| Formula | Space group | Case | Functional | Remark | Result |
|---|---|---|---|---|---|
| tetragonal CaSi$_2$ | - | - | HSEsol | - | near-Fermi-level density of states (DOS, window half-width ≈ 0.4 eV) 0.235 states/eV per atom |
| As$_4$MoV | No. 8 | - | DFT-LDA | - | calculated band gap 0.0 eV |
| O$_6$Ra$_2$TaTl(110) | No. 225 | film thickness 9.0 Å | HSE12s | - | ionization potential (IP) 6.6 eV |
| Ti4RhPd | P4/mmm | (101) surface, 11.6 Å film | r2SCAN meta-GGA | - | calculated band gap 0.0 eV |
| BiMg$_2$O$_6$Y | No. 146 | antimony replacing bismuth, 1 of 4 replaced | DFT (PBEsol) | - | substitutional energy -2.2 eV |
| GeIrTi | No. 62 | neutral hydrogen interstitial defect, 24-site supercell | r2SCAN+rVV10 | - | near-Fermi-level density of states (DOS, window half-width ≈ 0.4 eV) 0.598 states/eV per atom |
| CoHf$_3$Rh$_2$ | No. 123 | iridium replacing rhodium, 12.5% Ir doping | r2SCAN meta-GGA | - | near-Fermi-level density of states (DOS, window half-width ≈ 0.4 eV) 0.688 states/eV per atom; degree of spin polarisation around E$_F$ 6.57 %; highest spin magnetic moment among all atomic sites 1.513 μB |
| Nb$_2$Rh$_3$Zn(110) | No. 123 | film thickness 6.1 Å | HSE06 hybrid DFT | doubtful: it includes the strain energy of another functional's geometry | surface energy per unit area 2.2 J/m2 |
| ordered La$_4$Si$_{0.5}$Ge$_{2.5}$ | No. 82 | neutral hydrogen interstitial defect, 28-atom cell, chemical potentials of the pure elements | HSE06 hybrid DFT | doubtful: it includes the strain energy of another functional's geometry | formation enthalpy 0.0 eV |
| CrRh$_3$ | - | (100) thin film, with a thickness of about 8 Å | r2SCAN meta-GGA | doubtful | WF 4.8 eV |
| CuPdSn$_4$ | No. 69 | - | r2SCAN+D3(BJ)-ATM | - | near-Fermi-level density of states (DOS, window half-width ≈ 0.4 eV) 0.390 states/eV per atom |
| MgYNiCu | F-43m | (110) surface, 4.6 Å film | HISS+SOC | doubtful: it includes the strain energy of another functional's geometry | surface energy per unit area 1.0 J/m2 |
| Al$_2$CaPd$_4$Y | No. 187 | - | DFT (PBEsol) | - | near-Fermi-level density of states (DOS, window half-width ≈ 0.2 eV) 0.516 states/eV per atom; isotropic shear modulus μ (Hill approximation) 37.56 GPa; VRH-averaged elastic modulus E 98.39 GPa; elastic tensor component C$_{11}$ 163.3 GPa; elastic tensor component C$_{12}$ 84.87 GPa; elastic tensor component C$_{13}$ 53.68 GPa |
| Fe$_4$MoV$_5$(110) | No. 123 | film thickness 8.2 Å | vdW-DF2 | doubtful | WF 4.9 eV |
| Nb$_2$Rh$_9$Zn | No. 123 | neutral niobium-on-zinc antisite, 48-atom cell, chemical potentials of the pure elements | r2SCAN+SOC | doubtful: it includes the strain energy of another functional's geometry | formation enthalpy -1.6 eV |
| Zr2N2Te | P63/mmc | (11-20) surface, 3.7 Å film | DFT (PBEsol) | - | ionization potential (IP) 5.4 eV |